Simulation summary

When the point defect Al_i in PdAl in P213 (lowest-energy non-dumbbell interstitial found, in an open site) is calculated with PBEsol + dilute-defect thermodynamics with r2SCAN vibrations (remark: not checked against measurements), the log10 of the equilibrium defect concentration per lattice site at 400 °C in the stoichiometric crystal is -25.7, the base-10 logarithm of the equilibrium number of defects per lattice site at 400 °C in off-stoichiometric material with 0.2 at.% excess aluminum is -21.5 and the base-10 logarithm of the equilibrium number of defects per lattice site at 400 °C in off-stoichiometric material with 0.2 at.% excess palladium is -29.8.